First-principles data

| Compound | System | Method | Remark | Shortest Pd-Pd distance within the cluster [Å] | Shortest distance to a surface Mo atom [Å] | Net Bader charge on the cluster [e] | Net Hirshfeld spin moment on the cluster [μB] | Adhesion energy against the free cluster frozen in this shape (positive if bound) [eV] |
|---|---|---|---|---|---|---|---|---|
| Pd_3 supported on the 0.5 ML (2×1) phase of O chemisorbed in the threefold hollows of Mo(110) | lowest-energy configuration found, surface reaction allowed | r²SCAN+rVV10 | it reacts with the surface, and a lower structure may well be missing | 2.93 | 2.47 | -1.10 | 0.0 | 10.70 |